| formula | symmetry | theory | L* (CIELAB colour) | CIE a* | color parameter b* | chroma C* |
|---|---|---|---|---|---|---|
| vanadium iron germanide V₂Fe₃Ge | #194 | DFT-r2SCAN | 78 | -1 | 1 | 1 |
| scandium hafnium zinc nitride Sc₂HfZnN | #123 | DFT-r2SCAN | 76 | -6 | -4 | 7 |
| Nb-Ru-Sn compound Nb₁₂RuSn₃ | #47 | DFT-r2SCAN | 83 | 1 | 5 | 5 |
| NiAuZn | P21/m | DFT-r2SCAN | 82 | -2 | 3 | 4 |